6-fold site of α-AlF3(01-12), top Al atom (originally bonded to 6 F) carrying 1 OH (the surface has 1 F fewer), surface area of 1.92 nm² per cell by r²SCAN+rVV10 -> Bader charge of the Al atom 2.65 e, total ligand charge from Bader analysis -0.84 e, outward relaxation of the Al atom 0.06 angstrom, bond length from the Al atom to its nearest bonded surface atom 1.86 angstrom, CN of Al to the surface (remaining bonds, excluding ligands) 4